Calculated properties

IrAl2 in Pnma, No. 62 by r2SCAN → electrons per atom (filled shells, Ir 5d) 8.2, band centre from the Fermi level (filled shells, Ir 5d) -3.28 eV, electrons per atom (filled shells, Al 3p) 2.1, band centre from the Fermi level (filled shells, Al 3p) -4.31 eV
BaZn3As3 in Pm-3n, No. 223 by r2SCAN → electrons per atom (filled shells, As 4p) 4.6, band centre from the Fermi level (filled shells, As 4p) -2.75 eV
ZnNi2WO6 in R3 by r2SCAN+U → electrons per atom (filled shells, Zn 3d) 9.9, band centre from the valence band top (filled shells, Zn 3d) -4.71 eV, electrons per atom (filled shells, Ni 3d) 8.2, band centre from the valence band top (filled shells, Ni 3d) -2.61 eV, electrons per atom (filled shells, W 5d) 3.0, band centre from the valence band top (filled shells, W 5d) -5.04 eV
AgAl5 in Pmmm, No. 47 by r2SCAN → electrons per atom (filled shells, Ag 4d) 9.7, band centre from the Fermi level (filled shells, Ag 4d) -5.96 eV, electrons per atom (filled shells, Al 3p) 2.1, band centre from the Fermi level (filled shells, Al 3p) -4.47 eV
CsKSn2Sb2 in P3m1, No. 156 by r2SCAN+rVV10 → electrons per atom (filled shells, Sn 5p) 2.6, band centre from the valence band top (filled shells, Sn 5p) -2.60 eV, electrons per atom (filled shells, Sb 5s) 1.7, band centre from the valence band top (filled shells, Sb 5s) -9.26 eV, electrons per atom (filled shells, Sb 5p) 3.7, band centre from the valence band top (filled shells, Sb 5p) -2.53 eV
La5RhAg4 in P4/mmm by r2SCAN → electrons per atom (filled shells, Ag 4d) 9.7, band centre from the Fermi level (filled shells, Ag 4d) -5.10 eV
Cs2LiCrI6 in P-3m1 by r2SCAN+U+rVV10 → electrons per atom (filled shells, Cs 5p) 6.0, band centre from the valence band top (filled shells, Cs 5p) -7.63 eV, electrons per atom (filled shells, Cr 3d) 4.7, band centre from the valence band top (filled shells, Cr 3d) -2.39 eV, electrons per atom (filled shells, I 5p) 5.5, band centre from the valence band top (filled shells, I 5p) -1.58 eV
Ca2NiPt3As4 in P-4m2, No. 115 by r2SCAN → electrons per atom (filled shells, Ni 3d) 8.9, band centre from the Fermi level (filled shells, Ni 3d) -1.56 eV, electrons per atom (filled shells, Pt 5d) 8.9, band centre from the Fermi level (filled shells, Pt 5d) -3.92 eV, electrons per atom (filled shells, As 4s) 1.7, band centre from the Fermi level (filled shells, As 4s) -11.70 eV
Rh2PdCu9 in P4/mmm, No. 123 by r2SCAN → electrons per atom (filled shells, Rh 4d) 8.6, band centre from the Fermi level (filled shells, Rh 4d) -2.16 eV, electrons per atom (filled shells, Pd 4d) 9.5, band centre from the Fermi level (filled shells, Pd 4d) -3.00 eV, electrons per atom (filled shells, Cu 3d) 9.8, band centre from the Fermi level (filled shells, Cu 3d) -2.59 eV
W3Al in Cmcm, No. 63 by r2SCAN → electrons per atom (filled shells, W 5d) 5.0, band centre from the Fermi level (filled shells, W 5d) -3.01 eV, electrons per atom (filled shells, Al 3p) 2.4, band centre from the Fermi level (filled shells, Al 3p) -4.14 eV
K2MgPuS4 in P2/m by r2SCAN → electrons per atom (filled shells, K 3p) 6.0, band centre from the valence band top (filled shells, K 3p) -13.35 eV, electrons per atom (filled shells, Pu 6d) 2.4, electrons per atom (filled shells, Pu 5f) 5.0, band centre from the valence band top (filled shells, Pu 5f) -1.28 eV, electrons per atom (filled shells, S 3p) 4.9
Ce2NiN2 in I4/mmm, No. 139 by r2SCAN → electrons per atom (filled shells, N 2p) 3.9, band centre from the Fermi level (filled shells, N 2p) -3.68 eV
ZrIr2 in Fd-3m by r2SCAN → electrons per atom (filled shells, Zr 4d) 3.0, band centre from the Fermi level (filled shells, Zr 4d) -2.93 eV, electrons per atom (filled shells, Ir 5d) 7.9, band centre from the Fermi level (filled shells, Ir 5d) -3.66 eV
ScAgSn in P-62m, No. 189 by r2SCAN → electrons per atom (filled shells, Sn 5p) 3.5, band centre from the Fermi level (filled shells, Sn 5p) -2.78 eV
NbMnRuIr in F-43m by r2SCAN → electrons per atom (filled shells, Ir 5d) 8.0, band centre from the Fermi level (filled shells, Ir 5d) -3.68 eV
SnGe in P63mc, No. 186 by r2SCAN → electrons per atom (filled shells, Ge 4p) 2.9, band centre from the Fermi level (filled shells, Ge 4p) -3.33 eV
EuYF5 in C2/c, No. 15 by r2SCAN → electrons per atom (filled shells, F 2p) 5.6, band centre from the valence band top (filled shells, F 2p) -7.86 eV
C30H30N6O4 in P-1 by r2SCAN+rVV10 → electrons per atom (filled shells, N 2p) 3.5, band centre from the valence band top (filled shells, N 2p) -4.83 eV
C40 CrSi2 in P6222 by r2SCAN → electrons per atom (filled shells, Cr 3d) 5.6, band centre from the valence band top (filled shells, Cr 3d) -2.35 eV, electrons per atom (filled shells, Si 3p) 2.7, band centre from the valence band top (filled shells, Si 3p) -5.52 eV
BaGe3 in P63/mmc by r2SCAN → electrons per atom (filled shells, Ba 5p) 6.0, band centre from the Fermi level (filled shells, Ba 5p) -14.00 eV, electrons per atom (filled shells, Ge 4s) 1.6, band centre from the Fermi level (filled shells, Ge 4s) -7.88 eV, electrons per atom (filled shells, Ge 4p) 2.8, band centre from the Fermi level (filled shells, Ge 4p) -3.19 eV
BaPt2Ga5 in Immm by r2SCAN → electrons per atom (filled shells, Ga 4p) 2.1, band centre from the Fermi level (filled shells, Ga 4p) -3.61 eV
YNbPt2Sn2 in Pmn21, No. 31 by r2SCAN → electrons per atom (filled shells, Sn 5s) 1.4, band centre from the valence band top (filled shells, Sn 5s) -7.70 eV, electrons per atom (filled shells, Sn 5p) 2.9, band centre from the valence band top (filled shells, Sn 5p) -2.75 eV
CsBi3S5 in Pnma, No. 62 by r2SCAN+rVV10 → electrons per atom (filled shells, Cs 5p) 6.0, band centre from the valence band top (filled shells, Cs 5p) -7.91 eV, electrons per atom (filled shells, Bi 6s) 2.0, band centre from the valence band top (filled shells, Bi 6s) -9.79 eV, electrons per atom (filled shells, Bi 6p) 2.2, electrons per atom (filled shells, S 3p) 4.8
IrZnB in P21/m, No. 11 by r2SCAN → electrons per atom (filled shells, Ir 5d) 8.0, band centre from the Fermi level (filled shells, Ir 5d) -3.83 eV, electrons per atom (filled shells, Zn 3d) 10, band centre from the Fermi level (filled shells, Zn 3d) -7.38 eV, electrons per atom (filled shells, B 2p) 2.6, band centre from the Fermi level (filled shells, B 2p) -5.30 eV